Calculated properties

Q: What does GGA-PBE give for cubic Mn$_{3}$Be in Pm$\bar{3}$n, cubic?
A: The D$_{calc}$ is 7.26 g/cm3, the E$_{compound}$ − E$_{competing}$ phases is -1 meV per atom, the cohesive energy (E$_{coh}$) is 3.96 eV/atom and the electronic density of states at the Fermi level N(E$_{F}$) is 0.80 per eV per atom.